formula	space group	case	method	remark	result
trigonal ordered W<sub>0.5</sub>Mo<sub>0.5</sub>Ru<sub>3</sub>	P-3m1	neutral Mo antisite on the W site, supercell size: 48 atoms, reference: pure elements	DFT-PBEsol	-	formation energy 0.03 eV
hexagonal Al<sub>3</sub>OsU<sub>2</sub>	P6<sub>3</sub>/mmc	-	DFT-r2SCAN	doubtful	ΔE<sub>f</sub> -0.43 eV/atom